LDA gives In$_4$NSb$_3$ (space group Pmm2, no. 25) a calculated bandgap energy of 0.00 eV. HSE03 gives AgY$_2$Ge (space group Amm2, no. 38) (in the unit cell of Y$_2$AgSi) a calculated bandgap energy of 0.00 eV. r²SCAN gives PdFrSe$_2$ (space group Cmcm, no. 63) a calculated bandgap energy of 0.00 eV. HSE06 gives Sn$_2$Lu$_2$O$_7$ (space group Fd$\bar{3}$m, no. 227) a calculated bandgap energy of 4.42 eV. WC predicts that LaYPd2O5 (space group Pm) has a calculated bandgap energy of 1.19 eV. HISS predicts that In$_2$YRbCl$_6$ (space group R3, no. 146) has a calculated bandgap energy of 4.56 eV. r²SCAN+D3(BJ) predicts that TlSiS$_3$ (space group P$\bar{3}$1m, no. 162) ((0001) biaxial strain, ε = +0.5%) has a calculated bandgap energy of 0.50 eV. GLLB-SC gives half-Heusler MgLiSb a calculated bandgap energy of 2.16 eV. HSE06 predicts that Cu$_3$Ga$_2$YO$_6$ (space group C2/m, no. 12) has a calculated bandgap energy of 2.67 eV. r²SCAN predicts that Lu2PtAl3 (space group R-3m) (on the lattice of La2PtAl3) has a calculated bandgap energy of 0.00 eV. evGW0@r²SCAN gives SnSr$_6$GeNF (space group F$\bar{4}$3m, no. 216) (in the unit cell of Sr$_6$SnPbNF) a calculated bandgap energy of 0.49 eV. HSE06 predicts that ZnAg$_2$GeTe$_4$ (space group I$\bar{4}$, no. 82) (shear strain of +1.2% between the [100] and [001] directions) has a calculated bandgap energy of 0.87 eV.